DFT results

Ag1 Sc4 Zn5 (P4/mmm)
functional: HSEsol
theoretical band gap: 0.00 eV

C1 N2 Nb2 Ta1 (P-6m2), zirconium on the niobium site (Zr_Nb) (next to 3 C and 3 N), 1 out of 16
functional: DFT-r2SCAN
density of states within about 0.4 eV of the Fermi level: 0.330 states/eV per atom

Hf2 Sc8 Zr1 (P-1), tantalum on the scandium site (Ta_Sc) (next to 2 Hf, 9 Sc and 1 Zr), 1 out of 24
functional: DFT-r2SCAN
substitution energy: 0.48 eV

Ag1 Au1 F5 (C2/c), zinc on the silver site (Zn_Ag), 1 out of 4
functional: DFT (LDA)
remark: doubtful: it includes the strain energy of another functional's geometry
substitution energy: -3.26 eV